First-principles data

Calculations on monoclinic Nb2CoMg2O8 (space group C2/c) with r²SCAN+U yield a density ρ of 4.86 g cm⁻³ and a decomposition energy (negative if stable) of 15 meV/atom. With r²SCAN, we obtain for tetragonal ZnPd5P (space group P4/mmm) a density ρ of 10.13 g cm⁻³, a decomposition energy (negative if stable) of -13 meV/atom, an E_coh per atom of 4.13 eV per atom and a DOS at the Fermi level of 0.30 per eV per atom. With r²SCAN+rVV10, we obtain for rhombohedral Sr2PCl (space group R-3m) a density ρ of 3.40 g cm⁻³, a decomposition energy (negative if stable) of 12 meV/atom and an E_coh per atom of 4.16 eV per atom. Calculations on hexagonal Cu4Hf3Si2 (space group P-62m) with r²SCAN yield a density ρ of 10.44 g cm⁻³, a decomposition energy (negative if stable) of -27 meV/atom, an E_coh per atom of 5.42 eV per atom and a DOS at the Fermi level of 0.33 per eV per atom. With r²SCAN, we obtain for Sr4Zr3TiO12 (space group P4/mmm) a density ρ of 5.23 g cm⁻³, a decomposition energy (negative if stable) of 55 meV/atom and an E_coh per atom of 6.65 eV per atom. With r²SCAN, we obtain for tetragonal AlHf4P (space group I422) a density ρ of 11.38 g cm⁻³, a decomposition energy (negative if stable) of -16 meV/atom and a DOS at the Fermi level of 0.34 per eV per atom. With r²SCAN, we obtain for orthorhombic Pt3Ca2Si5 (space group Ibam) a density ρ of 7.79 g cm⁻³, a decomposition energy (negative if stable) of -30 meV/atom, an E_coh per atom of 5.33 eV per atom and a DOS at the Fermi level of 0.27 per eV per atom. With r²SCAN+rVV10, we obtain for Ni3GaTe2 (space group P63/mmc) a density ρ of 7.68 g cm⁻³, a decomposition energy (negative if stable) of -10 meV/atom, an E_coh per atom of 4.11 eV per atom and a DOS at the Fermi level of 0.61 per eV per atom.